{"compound": "orthorhombic Sn2GeSiO8", "space_group": "Imm2, #44", "method": "rigid-ion Morse (force field)", "softest optical mode frequency at q = 0 (negative if unstable) [1/cm]": -120.4}
{"compound": "tetragonal Zr4Cu3", "space_group": "I4/mmm, #139", "method": "MACE-MPA-0 (machine-learned potential)", "softest optical mode frequency at q = 0 (negative if unstable) [1/cm]": 70.46}
{"compound": "hexagonal Sr2Zn6Ga3", "space_group": "P-62m, #189", "method": "MACE-MPA-0 (machine-learned potential)", "softest optical mode frequency at q = 0 (negative if unstable) [1/cm]": 55.83}
{"compound": "monoclinic Pd3NiSe8", "space_group": "C2/m, #12", "method": "rVV10", "softest optical mode frequency at q = 0 (negative if unstable) [1/cm]": 78.62}
{"compound": "rhombohedral MoGeO2", "space_group": "R-3m, #166", "method": "PET-MAD-S 1.6 (machine-learned potential)", "softest optical mode frequency at q = 0 (negative if unstable) [1/cm]": 94.26}
{"compound": "trigonal Zr2Ni4InGa", "space_group": "P-3m1, #164", "method": "PBEsol", "softest optical mode frequency at q = 0 (negative if unstable) [1/cm]": 99.39}
{"compound": "monoclinic Zr2Ta3Si4", "space_group": "P21/c, #14", "method": "PBEsol", "softest optical mode frequency at q = 0 (negative if unstable) [1/cm]": 111.5}
{"compound": "tetragonal CaMg4La5", "space_group": "P4/mmm, #123", "method": "PBEsol", "softest optical mode frequency at q = 0 (negative if unstable) [1/cm]": 40.52}
{"compound": "rhombohedral Ba2BiI", "space_group": "R-3m, #166", "method": "PBEsol", "softest optical mode frequency at q = 0 (negative if unstable) [1/cm]": 53.72}
{"compound": "cubic CrAl12", "space_group": "Im-3, #204", "method": "PBEsol", "softest optical mode frequency at q = 0 (negative if unstable) [1/cm]": 154.3}
{"compound": "rhombohedral Pb3Sn2S2Se3", "space_group": "R3m, #160", "method": "PBEsol", "softest optical mode frequency at q = 0 (negative if unstable) [1/cm]": 34.86}
{"compound": "monoclinic ZrTi2Sn2Se10", "space_group": "C2/m, #12", "method": "rVV10", "softest optical mode frequency at q = 0 (negative if unstable) [1/cm]": -92.56}
{"compound": "CoTi2Ge2", "space_group": "P4/mbm", "method": "PBEsol", "softest optical mode frequency at q = 0 (negative if unstable) [1/cm]": 70.46}
{"compound": "tetragonal SrLa2", "space_group": "I4/mmm, #139", "method": "AM05", "softest optical mode frequency at q = 0 (negative if unstable) [1/cm]": 64.31}
{"compound": "Y2Pt2Sn", "space_group": "P4/mbm", "method": "PBEsol", "softest optical mode frequency at q = 0 (negative if unstable) [1/cm]": 48.00}
{"compound": "monoclinic ZrV2Te6", "space_group": "C2/m, #12", "method": "rVV10", "softest optical mode frequency at q = 0 (negative if unstable) [1/cm]": 48.65}
{"compound": "tetragonal ZrTiSi", "space_group": "I4/mmm, #139", "method": "PBEsol", "softest optical mode frequency at q = 0 (negative if unstable) [1/cm]": 139.5}
{"compound": "trigonal RbLiHgF6", "space_group": "P312, #149", "method": "PET-MAD-S 1.6 (machine-learned potential)", "softest optical mode frequency at q = 0 (negative if unstable) [1/cm]": 64.93}
{"compound": "rhombohedral ZnInF6", "space_group": "R-3, #148", "method": "PBEsol", "softest optical mode frequency at q = 0 (negative if unstable) [1/cm]": 95.02}
{"compound": "tetragonal Ti4Co", "space_group": "I4/m, #87", "method": "MEAM (force field)", "remark": "doubtful: it relaxed to a cell whose proportions differ from the given one's by over 8%", "softest optical mode frequency at q = 0 (negative if unstable) [1/cm]": 172.1}
{"compound": "CrAs2", "space_group": "Cmc21", "method": "PBEsol", "softest optical mode frequency at q = 0 (negative if unstable) [1/cm]": 131.3}
{"compound": "hexagonal Ca5ZnPb3", "space_group": "P63/mcm, #193", "method": "PET-OMAD-S (machine-learned potential)", "softest optical mode frequency at q = 0 (negative if unstable) [1/cm]": -27.69}
{"compound": "tetragonal Au5Ag4Al", "space_group": "P4/mmm, #123", "method": "PBEsol", "softest optical mode frequency at q = 0 (negative if unstable) [1/cm]": 30.67}
{"compound": "rhombohedral La2AsTe", "space_group": "R-3m, #166", "method": "PBEsol", "softest optical mode frequency at q = 0 (negative if unstable) [1/cm]": 101.8}
{"compound": "orthorhombic K3NbO2S2", "space_group": "Fmm2, #42", "method": "PBEsol", "softest optical mode frequency at q = 0 (negative if unstable) [1/cm]": 58.99}
{"compound": "cubic Cr2FeAl", "space_group": "F-43m, #216", "method": "SevenNet-0 (machine-learned potential)", "softest optical mode frequency at q = 0 (negative if unstable) [1/cm]": 124.2}
{"compound": "rhombohedral Sc4RhPd2Ga", "space_group": "R-3m, #166", "method": "MACE-MPA-0 (machine-learned potential)", "softest optical mode frequency at q = 0 (negative if unstable) [1/cm]": 66.65}
{"compound": "Hf6Al2N", "space_group": "Fm-3m", "method": "PBEsol", "softest optical mode frequency at q = 0 (negative if unstable) [1/cm]": 71.45}
{"compound": "orthorhombic HgZn4Te5", "space_group": "Imm2, #44", "method": "PBEsol", "softest optical mode frequency at q = 0 (negative if unstable) [1/cm]": 26.54}
{"compound": "tetragonal Ta5Nb4Pd", "space_group": "P4/mmm, #123", "method": "SevenNet-0 (machine-learned potential)", "softest optical mode frequency at q = 0 (negative if unstable) [1/cm]": 27.40}
{"compound": "hexagonal HfAuAl", "space_group": "P-6m2, #187", "method": "PET-OMat-S (machine-learned potential)", "softest optical mode frequency at q = 0 (negative if unstable) [1/cm]": 76.55}
{"compound": "hexagonal MgCdZnSe3", "space_group": "P63mc, #186", "method": "PBEsol", "softest optical mode frequency at q = 0 (negative if unstable) [1/cm]": 22.03}